DFT results

With r²SCAN+rVV10, we obtain for C2H8MnN10 [P21] a gap slope with pressure of -93.0 meV/GPa, a computed gap slope with log volume of 2.08 eV, a computed least direct gap slope with log volume of 1.97 eV, a log moment slope with log volume of -0.01 and a hydrostatic bulk modulus of 22.4 GPa. Calculations on BiCu3S3 [P212121] with r2SCAN yield a gap slope with pressure of -33.7 meV/GPa, a computed gap slope with log volume of 1.28 eV, a computed least direct gap slope with log volume of 0.24 eV and a hydrostatic bulk modulus of 37.8 GPa.